A dilute O solute in Sc3TiC2 (R-3m) was studied in r2SCAN meta-GGA, where its E_sol(O_C) equals -7.03 eV, its heat of solution of oxygen on the carbon sublattice at the solubility limit equals -0.19 eV and its O_C defect relaxation volume ΔV_rel equals -6.5 Å3.
A dilute O solute in Sc4Ta2C5 (P-3m1) was studied in r2SCAN meta-GGA, where its E_sol(O_C) equals -8.66 eV, its heat of solution of oxygen on the carbon sublattice at the solubility limit equals -1.81 eV and its O_C defect relaxation volume ΔV_rel equals -2.9 Å3.